DFT results

- amorphous InGaZnO4 with a low mass density of 5.24 g cm⁻³, O atom (neighbours Ga at 1.85 Å (which has 4 O), Zn at 1.87 Å (3 O), Zn at 1.99 Å (4 O)), defect-free, melt-quenched sample 3, broadened by 1 eV, energy scale aligned to the experimental peak of ZnO: r2SCAN with half a core hole (remark: not checked against measurements; a learned potential made the glass) cross section at the 1st of 2 maxima in the O K-edge NEXAFS spectrum 1.40 Mb, cross section at the 2nd of 2 maxima in the O K-edge NEXAFS 0.78 Mb